Q: What does HSE06 on r2SCAN geometries give for an O atom (bonded to 2 Ga and 1 Zn; 3.81 Å from the defect) at interstitial H (charge -1; as a hydroxyl; nearest metals Ga at 2.4 Å, Ga at 2.6 Å, Zn at 2.9 Å, In at 2.9 Å and Zn at 3.0 Å) in amorphous InGaZnO4 (remark: such values missed their lab check; a learned potential made the glass; it may ionize in a larger cell; metals trap two of the electrons, and in HSE06 such forms are almost never as stable as charge +1; includes a lasting rearrangement of the glass)?
A: The oxygen-17 quadrupolar coupling C_Q is 4.00 MHz.